DFT results

Formula	System	Method	Remark	Result
the reaction OCHNCH(O)CO* → OCHNCHCO* + O* on Cu(111)	-	harmonic transition-state theory on RPBE//rev-vdW-DF2	-	log10 of the forward rate constant in s⁻¹ (200 °C) 1.1; log10 of the forward rate constant in s⁻¹ (300 °C) 3.1; log10 of the forward rate constant in s⁻¹ (400 °C) 4.5; log10 of the backward rate constant in s⁻¹ (300 °C, per site at unit coverages) 7.6
InGaZnO4 (amorphous, low density, 5.53 g/cm³)	O atom (bonded to 1 In, 1 Ga and 1 Zn; 3.03 Å from the defect) at an O vacancy holding two H (charge 0; as two H on metals; the missing O was bonded to 1 In, 1 Ga and 1 Zn; nearest metals Zn at 2.6 Å, In at 2.6 Å, Ga at 2.7 Å, Zn at 2.9 Å and Zn at 3.2 Å)	HSE06 on r²SCAN geometries	such values missed their lab check; a learned potential made the glass	quadrupole coupling C_Q of ¹⁷O 5.46 MHz
V_O filled by two H in amorphous Ga-Zn-O, Ga:Zn = 1:1	-	HISS	a learned potential made the glass; not checked against measurements	standard deviation over sites of the lowest single-hop barrier (charge 0, H moves among the metals) 0.66 eV; standard deviation over sites of the lowest single-hop barrier (charge 0, from two H on metals to H2) 0.36 eV; standard deviation over sites of the lowest single-hop barrier (charge 0, from two H on metals to one H on metal and a hydroxyl) 0.25 eV
GeH4 + Al(CH3)3 → GeH3CH3 + AlH(CH3)2 (gas-phase ligand exchange)	-	ωB97X-D3(BJ)	-	activation entropy at 298 K and 1 bar (from separated reactants, singlet path) -154.4 J/(mol K); zero-point contribution to the activation enthalpy (from separated reactants, singlet path) 11.8 kJ/mol